Calculations on LiBe2H3I2 (P321) with the Bethe-Salpeter equation for an X-ray absorption spectrum (on r2SCAN's bands) yield a cross-section at the first peak of the Li K edge by the Bethe-Salpeter equation of 16.75 Mb.